Calculated properties

| compound | system | method | remark | log₁₀ of the equilibrium fractional surface coverage of the undissociated molecule at 250 °C, reactions excluded |
|---|---|---|---|---|
| bare TiN(100) | Mo(CO)6 adsorbed on a full inhibitor layer of iodoethane (bound by EtI → C2H5* + I*; 1.7 per nm²), 1.78 nm² cell, gas at 10 Pa | transition-state theory on rev-vdW-DF2//r2SCAN+rVV10 | not checked against measurements; its electronic state is in doubt; with estimated vibrations | -4.6 |